DFT results

the gas-phase ion-pair formation e⁻ + Mo(CO)2(NO) → Mo(CO)2⁺ + NO⁻ + e⁻
functional: CCSD(T)//ωB97X-D3(BJ)
remark: not checked against measurements; some of this molecule's thresholds have a large triples correction; spin-contaminated
E$_{th}$ (thermochemical, 0 K): 9.65 eV

gas-phase dissociative ionization e⁻ + TeH(vinyl) → TeH⁺ + C2H3 + 2 e⁻
functional: ωB97M-V//ωB97X-D3(BJ)
remark: not checked against measurements
E$_{th}$ (thermochemical, 0 K): 11.61 eV

gas-phase dissociative electron attachment e⁻ + GaMe2(OH) → GaMe2⁻ + OH
functional: CCSD(T)//ωB97X-D3(BJ)
remark: not checked against measurements
E$_{th}$ (thermochemical, 0 K): 3.71 eV

reaction YCl$_3$(AsH$_3$)(g) + e⁻ → YCl$_3$⁺(g) + AsH$_3$(g) + 2e⁻
functional: PBE0-D3(BJ)//ωB97X-D3(BJ)
remark: not checked against measurements
E$_{th}$ (thermochemical, 0 K): 11.16 eV

gas-phase dissociative electron attachment e⁻ + Ta(SiMe3)Cl4 → TaCl4 + SiMe3⁻
functional: B2GP-PLYP-D3(BJ)//ωB97X-D3(BJ)
remark: not checked against measurements
E$_{th}$ (thermochemical, 0 K): 1.52 eV

electron-attachment-induced fragmentation of vapor-phase TeHF into TeF⁻ and neutral H
functional: B2GP-PLYP-D3(BJ)//ωB97X-D3(BJ)
remark: not checked against measurements
E$_{th}$ (thermochemical, 0 K): 0.45 eV

the gas-phase ion-pair formation e⁻ + SeCl(NH2) → SeCl⁺ + NH2⁻ + e⁻
functional: PBE0-D3(BJ)//ωB97X-D3(BJ)
remark: not checked against measurements
E$_{th}$ (thermochemical, 0 K): 11.32 eV

the gas-phase dissociative electron attachment e⁻ + Sb(CF3)Cl2 → Sb(CF3)Cl⁻ + Cl
functional: B2GP-PLYP-D3(BJ)//ωB97X-D3(BJ)
remark: not checked against measurements
E$_{th}$ (thermochemical, 0 K): 1.18 eV

gas-phase ion-pair formation e⁻ + BMe2(SMe) → BMe(SMe)⁺ + CH3⁻ + e⁻
functional: r2SCAN-D4//ωB97X-D3(BJ)
remark: not checked against measurements
E$_{th}$ (thermochemical, 0 K): 10.58 eV

gas-phase DEA reaction CF$_3$CF=CHF + e⁻ → CF$_3$CFCH + F⁻, parent molecule: (Z)-1,2,3,3,3-pentafluoropropene
functional: B2GP-PLYP-D3(BJ)//ωB97X-D3(BJ)
remark: not checked against measurements
E$_{th}$ (thermochemical, 0 K): 1.82 eV

electron-induced loss of a singly charged oxygen cation from gas-phase SbOF leaving neutral SbF and 2 free electrons
functional: PBE0-D3(BJ)//ωB97X-D3(BJ)
remark: not checked against measurements
E$_{th}$ (thermochemical, 0 K): 18.33 eV

the gas-phase ion-pair formation e⁻ + GaMe(OEt) → Ga(OEt)⁺ + CH3⁻ + e⁻
functional: r2SCAN-D4//ωB97X-D3(BJ)
remark: not checked against measurements
E$_{th}$ (thermochemical, 0 K): 9.83 eV